magnesium aluminum silicide (MgAl2Si2) (P-3m1) / r2SCAN meta-GGA / current spin polarization (I_maj − I_min)/(I_maj + I_min) 0.00 % / smallest unscreened plasma frequency for any polarisation direction 1.78 eV / largest plasma energy ħω_p along any direction 1.94 eV / ρλ product 67.6 10⁻¹⁶ Ω m² / resistivity × electron MFP, best axis 59.4 10⁻¹⁶ Ω m² / resistivity–mean free path product along the least favorable axis 72.6 10⁻¹⁶ Ω m²
Nb3Mo2 intermetallic (I4/mmm) / r²SCAN+rVV10 / current spin polarization (I_maj − I_min)/(I_maj + I_min) 0.00 % / Fermi velocity (RMS average) 7.56 10⁵ m/s / smallest unscreened plasma frequency for any polarisation direction 6.47 eV / ρλ product 7.0 10⁻¹⁶ Ω m² / resistivity × electron MFP, best axis 6.3 10⁻¹⁶ Ω m² / resistivity–mean free path product along the least favorable axis 9.2 10⁻¹⁶ Ω m²
scandium cadmium nitride (Sc2CdN) (Cmcm) / r2SCAN meta-GGA / current spin polarization (I_maj − I_min)/(I_maj + I_min) 0.00 % / smallest unscreened plasma frequency for any polarisation direction 1.33 eV / largest plasma energy ħω_p along any direction 3.86 eV / ρλ product 22.1 10⁻¹⁶ Ω m² / resistivity × electron MFP, best axis 11.2 10⁻¹⁶ Ω m² / resistivity–mean free path product along the least favorable axis 90.3 10⁻¹⁶ Ω m²
MgAu2 intermetallic (Pnma) / r²SCAN+rVV10 / current spin polarization (I_maj − I_min)/(I_maj + I_min) 0.00 % / Fermi velocity (RMS average) 11.05 10⁵ m/s / smallest unscreened plasma frequency for any polarisation direction 6.73 eV / ρλ product 11.8 10⁻¹⁶ Ω m² / resistivity × electron MFP, best axis 11.2 10⁻¹⁶ Ω m² / resistivity–mean free path product along the least favorable axis 12.3 10⁻¹⁶ Ω m²
Au5ZnGa (Cmcm) / r2SCAN meta-GGA / current spin polarization (I_maj − I_min)/(I_maj + I_min) 0.00 % / smallest unscreened plasma frequency for any polarisation direction 6.14 eV / largest plasma energy ħω_p along any direction 7.05 eV / ρλ product 12.6 10⁻¹⁶ Ω m² / resistivity × electron MFP, best axis 10.7 10⁻¹⁶ Ω m² / resistivity–mean free path product along the least favorable axis 13.9 10⁻¹⁶ Ω m²
Ti3V (Cmcm) / r2SCAN meta-GGA / current spin polarization (I_maj − I_min)/(I_maj + I_min) 0.00 % / smallest unscreened plasma frequency for any polarisation direction 2.68 eV / largest plasma energy ħω_p along any direction 3.64 eV / ρλ product 14.7 10⁻¹⁶ Ω m² / resistivity × electron MFP, best axis 10.4 10⁻¹⁶ Ω m² / resistivity–mean free path product along the least favorable axis 19.9 10⁻¹⁶ Ω m²
SrAg8Al4 intermetallic (I4/mmm) / r2SCAN meta-GGA / current spin polarization (I_maj − I_min)/(I_maj + I_min) 0.00 % / smallest unscreened plasma frequency for any polarisation direction 4.49 eV / largest plasma energy ħω_p along any direction 5.29 eV / ρλ product 17.3 10⁻¹⁶ Ω m² / resistivity × electron MFP, best axis 14.0 10⁻¹⁶ Ω m² / resistivity–mean free path product along the least favorable axis 19.7 10⁻¹⁶ Ω m²
Zr2PS (R3m) / r2SCAN meta-GGA / current spin polarization (I_maj − I_min)/(I_maj + I_min) 0.00 % / smallest unscreened plasma frequency for any polarisation direction 4.02 eV / largest plasma energy ħω_p along any direction 4.63 eV / ρλ product 12.4 10⁻¹⁶ Ω m² / resistivity × electron MFP, best axis 9.9 10⁻¹⁶ Ω m² / resistivity–mean free path product along the least favorable axis 14.2 10⁻¹⁶ Ω m²
CaIrSn intermetallic (P4/nmm) / r²SCAN+rVV10 / current spin polarization (I_maj − I_min)/(I_maj + I_min) 0.00 % / Fermi velocity (RMS average) 4.67 10⁵ m/s / smallest unscreened plasma frequency for any polarisation direction 2.90 eV / ρλ product 20.4 10⁻¹⁶ Ω m² / resistivity × electron MFP, best axis 17.9 10⁻¹⁶ Ω m² / resistivity–mean free path product along the least favorable axis 27.9 10⁻¹⁶ Ω m²
Heusler Rh2CuSn (Fm-3m) / r2SCAN meta-GGA / current spin polarization (I_maj − I_min)/(I_maj + I_min) 0.00 % / smallest unscreened plasma frequency for any polarisation direction 5.15 eV / largest plasma energy ħω_p along any direction 5.15 eV / ρλ product 13.4 10⁻¹⁶ Ω m² / resistivity × electron MFP, best axis 13.4 10⁻¹⁶ Ω m² / resistivity–mean free path product along the least favorable axis 13.4 10⁻¹⁶ Ω m²
TiCd intermetallic (P4/nmm) / r2SCAN meta-GGA / current spin polarization (I_maj − I_min)/(I_maj + I_min) 0.00 % / smallest unscreened plasma frequency for any polarisation direction 3.78 eV / largest plasma energy ħω_p along any direction 4.41 eV / ρλ product 16.0 10⁻¹⁶ Ω m² / resistivity × electron MFP, best axis 14.4 10⁻¹⁶ Ω m² / resistivity–mean free path product along the least favorable axis 20.6 10⁻¹⁶ Ω m²
A15 Mo3Os (Pm-3n) / r2SCAN meta-GGA / current spin polarization (I_maj − I_min)/(I_maj + I_min) 0.00 % / smallest unscreened plasma frequency for any polarisation direction 5.09 eV / largest plasma energy ħω_p along any direction 5.09 eV / ρλ product 8.3 10⁻¹⁶ Ω m² / resistivity × electron MFP, best axis 8.3 10⁻¹⁶ Ω m² / resistivity–mean free path product along the least favorable axis 8.3 10⁻¹⁶ Ω m²
hafnium titanium antimonide (HfTi2Sb) (Cmcm) / r2SCAN meta-GGA / current spin polarization (I_maj − I_min)/(I_maj + I_min) 0.00 % / smallest unscreened plasma frequency for any polarisation direction 1.71 eV / largest plasma energy ħω_p along any direction 3.57 eV / ρλ product 22.2 10⁻¹⁶ Ω m² / resistivity × electron MFP, best axis 16.7 10⁻¹⁶ Ω m² / resistivity–mean free path product along the least favorable axis 58.8 10⁻¹⁶ Ω m²
yttrium zinc telluride (Y2ZnTe) (Cmcm) / r2SCAN meta-GGA / current spin polarization (I_maj − I_min)/(I_maj + I_min) 13 % / smallest unscreened plasma frequency for any polarisation direction 1.70 eV / largest plasma energy ħω_p along any direction 3.29 eV / ρλ product 23.8 10⁻¹⁶ Ω m² / resistivity × electron MFP, best axis 17.2 10⁻¹⁶ Ω m² / resistivity–mean free path product along the least favorable axis 54.0 10⁻¹⁶ Ω m²
zirconium niobium carbide (ZrNb2C3) (Immm) / r2SCAN meta-GGA / current spin polarization (I_maj − I_min)/(I_maj + I_min) 0.00 % / smallest unscreened plasma frequency for any polarisation direction 5.53 eV / largest plasma energy ħω_p along any direction 6.51 eV / ρλ product 10.1 10⁻¹⁶ Ω m² / resistivity × electron MFP, best axis 8.9 10⁻¹⁶ Ω m² / resistivity–mean free path product along the least favorable axis 12.3 10⁻¹⁶ Ω m²
HfBeBi (Cmcm) / r²SCAN+rVV10 / current spin polarization (I_maj − I_min)/(I_maj + I_min) 0.00 % / Fermi velocity (RMS average) 6.65 10⁵ m/s / smallest unscreened plasma frequency for any polarisation direction 1.76 eV / ρλ product 20.6 10⁻¹⁶ Ω m² / resistivity × electron MFP, best axis 10.4 10⁻¹⁶ Ω m² / resistivity–mean free path product along the least favorable axis 82.7 10⁻¹⁶ Ω m²